First-principles data

ordered Mg$_{0.5}$Cd$_{0.5}$S$_{0.25}$Te$_{0.75}$ in Pmm2, No. 25, $\mathrm{Ga_{Cd}}$ center (next to 4 Te), 1 out of 8; PBEsol (remark: doubtful); net spin moment of the cell: 0.497 μB; largest spin moment on one atom: 0.116 μB
CrAsBr in R3m, No. 160, $\mathrm{C_{i}}^{×}$ center, 24 atoms per supercell; PBE; net spin moment of the cell: 17.99 μB; largest spin moment on one atom: 2.728 μB
ordered Ge$_{1.5}$Si$_{1.5}$N$_{4}$ in P$\bar{6}$, No. 174, $\mathrm{C_{N}}$ center (next to 3 Si), 1 out of 16; LDA (remark: doubtful); net spin moment of the cell: 0.995 μB
Al$_{2}$O$_{3}$ in R$\bar{3}$, No. 148, $\mathrm{Zn_{Al}}$ center (site 1 of 3), 1 out of 16; PBE; net spin moment of the cell: 1 μB; largest spin moment on one atom: 0.123 μB
β-SiC, $\mathrm{P_{C}}$ center, 1 out of 16; HSE06 (remark: doubtful); net spin moment of the cell: 0.250 μB; largest spin moment on one atom: 0.005 μB
Ba$_{2}$SnTiO$_{6}$ in Fm$\bar{3}$m, No. 225, $\mathrm{In_{Sn}}$ center, 1 out of 4; PBEsol (remark: doubtful); net spin moment of the cell: 0.000 μB; largest spin moment on one atom: 0.000 μB
Ba2HfZrO6 in P4/mmm, N substituting for O (next to 1 Hf and 1 Zr), 16.7% N; PBEsol; net spin moment of the cell: 1 μB
Cu$_{2}$ScAlO$_{4}$ in P2/m, No. 10, $\mathrm{Cu_{Al}}^{×}$ center, 32 atoms per supercell; vdW-DF-C09; net spin moment of the cell: 1.924 μB; largest spin moment on one atom: 0.648 μB
zincblende AlSb, $\mathrm{Al_{Sb}}^{×}$ center, 32 atoms per supercell; PBEsol (remark: doubtful); net spin moment of the cell: 0.207 μB; largest spin moment on one atom: 0.011 μB
Sc$_{3}$GaAl$_{2}$N$_{6}$ in P1, No. 1, $\mathrm{Hg_{Al}}$ center (site 1 of 2), 1 out of 4; LDA (remark: doubtful: the moment doesn't fit the electron count, so bands are partly filled on this k-mesh); net spin moment of the cell: 0.875 μB; largest spin moment on one atom: 0.344 μB
ordered Hf$_{1.5}$Zr$_{1.5}$N$_{2}$O$_{3}$ in Cm, No. 8, vanadium incorporated on the Hf sublattice (site 3 of 3), V doping level: 11.1%; PBE; net spin moment of the cell: 1 μB; largest spin moment on one atom: 0.790 μB
clausthalite (PbSe), $\mathrm{Se_{Pb}}^{×}$ center, 32 atoms per supercell; PBEsol (remark: doubtful); net spin moment of the cell: 0.000 μB
Sc2TaNbO8 in P2, neutral Sc vacancy (site 2 of 2), 24-atom cell; r²SCAN+D3(BJ); net spin moment of the cell: 3 μB; largest spin moment on one atom: 0.903 μB
BeSiP$_{2}$ in R3m, No. 160, $\mathrm{V_{Be}}^{×}$ center, 52 atoms per supercell; PBEsol (remark: doubtful: the moment doesn't fit the electron count, so bands are partly filled on this k-mesh); net spin moment of the cell: 0.748 μB; largest spin moment on one atom: 0.075 μB
Sc4In3N7 in R-3m, Ti substituting for Sc (site 2 of 2), 25% Ti; WC (remark: doubtful); net spin moment of the cell: 0.156 μB; largest spin moment on one atom: 0.086 μB
CaCrO4 in I41/amd, neutral Ca vacancy, 36-atom cell; PBE; net spin moment of the cell: 2 μB; largest spin moment on one atom: 0.142 μB
SiO$_{2}$ in C2, No. 5, $\mathrm{F_{O}}$ center (site 5 of 5), 1 out of 24; PBEsol; net spin moment of the cell: 1 μB; largest spin moment on one atom: 0.136 μB
TiVO4 in Cmmm, neutral Ti vacancy, 24-atom cell; PBEsol; net spin moment of the cell: 0.000 μB; largest spin moment on one atom: 0.000 μB
GeSi$_{5}$C$_{6}$ in P3m1, No. 156, $\mathrm{N_{C}}$ center (site 6 of 6), 1 out of 24; PBE (remark: doubtful); net spin moment of the cell: 0.122 μB; largest spin moment on one atom: 0.009 μB
VW$_{2}$NbS$_{8}$ in Pmm2, No. 25, $\mathrm{As_{S}}$ center (next to 2 Nb and 1 W), As doping level: 12.5%; optB88-vdW; net spin moment of the cell: 0.001 μB
GaP in P3m1, Mg substituting for Ga, 1 in 18; PBE (remark: doubtful); net spin moment of the cell: 0.143 μB; largest spin moment on one atom: 0.010 μB
MgS in P6$_{3}$mc, No. 186, $\mathrm{V_{Mg}}^{×}$ center (site 1 of 4), 48 atoms per supercell; PBEsol; net spin moment of the cell: 2 μB; largest spin moment on one atom: 0.312 μB
vacancy-ordered double perovskite Cs2PdI6, neutral v_Pd center, cell size N_atoms = 36; HSE03 (remark: doubtful); net spin moment of the cell: 4 μB
SnSi$_{5}$C$_{6}$ in P3m1, No. 156, $\mathrm{Si_{i}}^{×}$ center, 48 atoms per supercell; PBEsol (remark: doubtful: the moment doesn't fit the electron count, so bands are partly filled on this k-mesh); net spin moment of the cell: 0.625 μB; largest spin moment on one atom: 0.145 μB